Simulation summary

According to r²SCAN, Zn3Zr2TiN6 [C2/m] (remark: without LO-TO splitting) has a top zone-centre optical mode of 697 cm-1. According to PET-OMat-S (machine-learned potential), ScPtZn [I4mm] (remark: without LO-TO splitting) has a top zone-centre optical mode of 266 cm-1. At the GGA-PBEsol level, WMoO₆ [R3m] (pressurized to 6 GPa) (remark: without LO-TO splitting) shows a top zone-centre optical mode of 1081 cm-1. At the GGA-PBEsol level, Ga₃Al₃P₂Sb₄ [P3m1] (remark: without LO-TO splitting) shows a top zone-centre optical mode of 411 cm-1. According to rVV10, TiSn₂S₃Se₃ [P3m1] (remark: without LO-TO splitting) has a top zone-centre optical mode of 316 cm-1. At the GGA-PBEsol level, LiSrSb [P4/nmm] (remark: without LO-TO splitting) shows a top zone-centre optical mode of 360 cm-1. According to SevenNet-0 (machine-learned potential), PdAuAgIn [I4̄m2] ((100) biaxial strain, ε_∥ = -3.6%, ε_⊥ = 0) (remark: without LO-TO splitting) has a top zone-centre optical mode of 171 cm-1. At the r²SCAN level, KTl2InBr4 [P2/m] (-1.6% biaxial strain in the (100) plane) (remark: without LO-TO splitting) shows a top zone-centre optical mode of 122 cm-1.